First-principles data

adsorbed (CH3)3CNH2 on Rh(111) bearing 1.3 preadsorbed 1,1,1,5,5,5-hexafluoroacetylacetonate (hfac) groups per nm², 1.57 nm² cell, hfac: hexafluoroacetylacetonate
functional: rev-vdW-DF2
shortest bond from adsorbate N to surface Rh: 2.15 Å
longest C-C bond length within the adsorbate: 1.54 Å
C-N bond length within the adsorbate: 1.51 Å